DFT results

The reaction O-H* + Hf(NMe2)4 → O-Hf(NMe2)3* + HNMe2 (Hf(NMe2)4 = tetrakis(dimethylamido)hafnium) at a full inhibitor layer of acetic acid (bound by AcOH + OH* → C2H3O2* + H2O; 4.5 per nm²), less one molecule per cell, on hydroxylated m-ZrO2(-111) with 4.5 × 10¹⁴ bridging OH/cm² (1.33 nm² cell, gas at 10 Pa) was studied in transition-state theory on rev-vdW-DF2//r²SCAN+rVV10 (remark: not checked against measurements; from a constrained structure, not a true saddle; with estimated vibrations), where its log10 of the reverse rate constant in s⁻¹ (250 °C) equals 11.6 and its log10 of the reaction probability per collision (250 °C) equals -4.8. Within transition-state theory on rev-vdW-DF2//r²SCAN+rVV10, the reaction [C4H7O]* + Hf(MeCp)2Me(OMe) → Me* + [C4H7O]Hf(MeCp)2(OMe)* (Hf(MeCp)2Me(OMe) = methoxo(methyl)bis(methylcyclopentadienyl)hafnium) at a full inhibitor layer of butanal (bound by butanal → C4H7O* + ½ H2; 3.8 per nm²) on clean (0001) facet of Ru (1.57 nm² cell, gas at 10 Pa) (remark: not checked against measurements; a product has no bond to the surface, and might desorb; an unconfirmed saddle; with estimated vibrations) is found to have a log10 of the reverse rate constant in s⁻¹ (250 °C) of -3.5. Within transition-state theory on rev-vdW-DF2//r²SCAN+rVV10, the reaction HfCp2Cl2 → Hf(C5H5)Cl2* + C5H5* (with further changes of bonds; HfCp2Cl2 = dichlorobis(cyclopentadienyl)hafnium) on bare C54-TiSi2(001) slab (1.57 nm² cell, gas at 10 Pa) (remark: this method missed its lab check on sticking probabilities; a higher saddle may lie on the way; other bonds change too; the saddle may be that of another motion; the slab has a lower form) is found to have a log10 of the reverse rate constant in s⁻¹ (250 °C) of 6.7 and a log10 of the reaction probability per collision (250 °C) of 0.0. Within transition-state theory on optB88-vdW//r²SCAN+rVV10, the reaction O-H* + MoOCl4 → O-MoOCl3* + HCl on TiN(111), with a full layer of O in the places of the next N, and H on one O in three (0.93 nm² cell, gas at 10 Pa) (remark: r2SCAN+rVV10 missed its lab check on sticking probabilities; a lower path may exist; with estimated vibrations) is found to have a log10 of the reverse rate constant in s⁻¹ (250 °C) of 10.4 and a log10 of the reaction probability per collision (250 °C) of 0.0. Within transition-state theory on rev-vdW-DF2//r²SCAN+rVV10, the reaction O-H* + Ru(tmm)(CO)3 → O-Ru(CO)3(tmm·H)* (Ru(tmm)(CO)3 = tricarbonyl(trimethylenemethane)ruthenium) at a full inhibitor layer of bis(dimethylamino)dimethylsilane (bound by SiMe2(NMe2)2 + H* → SiC4H12N* + C2H7N; 1.9 per nm²) on model ruthenium native oxide, disordered RuO2 on Ru(0001), OH density 3.8 per nm² (1.57 nm² cell, gas at 10 Pa) (remark: not checked against measurements; from a constrained structure, not a true saddle; its electronic state is in doubt; one patch of a glass that a learned potential made; other bonds change too; the true top may be higher; with estimated vibrations) is found to have a log10 of the reverse rate constant in s⁻¹ (250 °C) of 9.7. The reaction MoO2Cl2 → MoO2Cl* + Cl* at a full inhibitor layer of (dimethylamino)trimethylsilane (bound by SiMe3(NMe2) → SiC5H14N* + ½ H2; 2.0 per nm²) on clean (110) facet of W (1.48 nm² cell, gas at 10 Pa) was studied in transition-state theory on r²SCAN+rVV10 (remark: not checked against measurements; with estimated vibrations), where its log10 of the reverse rate constant in s⁻¹ (400 °C) equals 11.4 and its log10 of the reaction probability per collision (400 °C) equals 0.0. The reaction C4H10N* + H2 → BuNH2 + H* at a full inhibitor layer of butylamine (bound by BuNH2 → C4H10N* + ½ H2; 6.1 per nm²) on clean (111) facet of Cu (1.48 nm² cell, gas at 10 Pa) was studied in transition-state theory on rev-vdW-DF2//r²SCAN+rVV10 (remark: r2SCAN+rVV10 missed its lab check on layers' densities and losses; a higher saddle may lie on the way; an unconfirmed saddle; the saddle may be that of another motion; with estimated vibrations), where its log10 of the reverse rate constant in s⁻¹ (250 °C) equals 1.8 and its log10 of the reaction probability per collision (250 °C) equals -9.7. Within transition-state theory on r²SCAN+rVV10, the reaction CoCp2 → C10H9Co* + H* (by C-H scission; CoCp2 = bis(cyclopentadienyl)cobalt) at a full inhibitor layer of acetylacetone (enol) (bound by Hacac → C5H7O2* + ½ H2; 2.7 per nm²) on bare Co(0001) (1.47 nm² cell, gas at 10 Pa) (remark: not checked against measurements; its electronic state is in doubt; the inhibitors move aside, over an unknown barrier; with estimated vibrations) is found to have a log10 of the reverse rate constant in s⁻¹ (250 °C) of -4.3.